Simulation summary

Compound & Theory & Remark & Adatom–Ti bond length (shortest) at the most stable site [Å] & Adatom height at the lowest-energy site, relative to the outermost atom of the clean surface [Å] & Adatom spin moment magnitude (Hirshfeld) at the preferred adsorption site [Bohr magnetons] \\
\hline
isolated W adatom on Ti(0001) & DFT (PBEsol) & the program warned about an electronic state; functionals disagree on its spin & 2.38 & 1.54 & 0.01 \\